1. *MoO₂Cl₂ → *MoOCl₂ + *O on CH₃*-precovered Mo(110), 3.6 CH₃* nm⁻², 1.12 nm² cell: rev-vdW-DF2 zero-point correction to the forward barrier -0.01 eV